DFT results

| crystal | system | functional | remark | energy above the bulk P42/mnm rutile phase [meV per cation] |
|---|---|---|---|---|
| a free-standing (101) film of 7 cation layers cut from rutile (P42/mnm) TiO2 | bare | PBEsol on r2SCAN+rVV10 geometries | not checked against measurements; these methods wrongly put other TiO2 phases below rutile | 256.9 |